First-principles data

In the lab, Si2U (phase not stated) shows a formation enthalpy of -31.2 kcal/mol, or -0.451 eV/atom (298 K). When Si2U (No. 65) is calculated with r2SCAN (remark: doubtful: it includes the strain energy of another functional's geometry), the formation energy from the elements is -0.19 eV atom⁻¹.
We ran SOGGA on CeCoNiAs2 (P4/nmm) (remark: doubtful: it includes the strain energy of another functional's geometry) and found that its formation energy from the elements is -0.89 eV atom⁻¹.
We ran PBEsol on Cs2F5Ni (No. 123) and found that its formation energy from the elements is -2.32 eV atom⁻¹.
When AlMo8 (No. 139) is calculated with HSE06, the formation energy from the elements is -0.04 eV atom⁻¹.
When La2FeAlSe6 (Fm-3m) is calculated with PBEsol, the formation energy from the elements is -0.99 eV atom⁻¹.
We ran revTPSS on BaCaSn2O6 (P4/mmm) (remark: doubtful: it includes the strain energy of another functional's geometry) and found that its formation energy from the elements is -2.22 eV atom⁻¹.
We ran PBEsol on Ag2CoSiTe4 (No. 121) and found that its formation energy from the elements is 0.06 eV atom⁻¹.
When Zn6Se5Te (P-3m1) is calculated with PET-MAD-S 1.6 (machine-learned potential), the formation energy from the elements is -0.49 eV atom⁻¹.
We ran vdW-DF-C09 on AlInN2 (No. 11) (remark: doubtful: it includes the strain energy of another functional's geometry) and found that its formation energy from the elements is -0.04 eV atom⁻¹.
We ran r2SCAN on FePdSe4 (P-1) and found that its formation energy from the elements is -0.23 eV atom⁻¹.
We ran rSCAN on TaTi2C2 (P63/mmc) (remark: doubtful: it includes the strain energy of another functional's geometry) and found that its formation energy from the elements is -0.77 eV atom⁻¹.
We ran HSE06 on Mg2ZnSb2 (Ibam) (remark: doubtful: it includes the strain energy of another functional's geometry) and found that its formation energy from the elements is -0.30 eV atom⁻¹.
We ran rMS-RPBEl on SSe2Sn3Te3 (No. 156) (remark: doubtful: it includes the strain energy of another functional's geometry) and found that its formation energy from the elements is -0.14 eV atom⁻¹.
We ran MACE-MPA-0 (machine-learned potential) on PuSi (Pnma) and found that its formation energy from the elements is -0.56 eV atom⁻¹.
When AlMn3V2 (No. 65) is calculated with MS-B86bl (remark: doubtful: it includes the strain energy of another functional's geometry), the formation energy from the elements is -0.30 eV atom⁻¹.
We ran MACE-MPA-0 (machine-learned potential) on Co2IrRhTa4 (No. 38) and found that its formation energy from the elements is -0.29 eV atom⁻¹.
We ran OFR2 on FeNb6Sn2 (No. 189) (remark: doubtful: it includes the strain energy of another functional's geometry) and found that its formation energy from the elements is -0.10 eV atom⁻¹.
When GaIn3N3Sb (No. 38) is calculated with r2SCAN+SOC, the formation energy from the elements is 0.09 eV atom⁻¹.
When DyAgCu4 (F-43m) is calculated with PET-OMat-S (machine-learned potential), the formation energy from the elements is -0.22 eV atom⁻¹.
We ran rVV10 on Sn3ZnO4 (Amm2) and found that its formation energy from the elements is -1.35 eV atom⁻¹.
We ran PBEsol on CaInCuS3 (Cmcm) and found that its formation energy from the elements is -0.97 eV atom⁻¹.
When Au3BiIn (No. 156) is calculated with LAK (remark: doubtful: it includes the strain energy of another functional's geometry), the formation energy from the elements is 0.01 eV atom⁻¹.
We ran LDA on B2Cu3Y (No. 191) (remark: doubtful: it includes the strain energy of another functional's geometry) and found that its formation energy from the elements is 0.01 eV atom⁻¹.
When BaLiTe3Y (No. 63) is calculated with PBEsol, the formation energy from the elements is -1.48 eV atom⁻¹.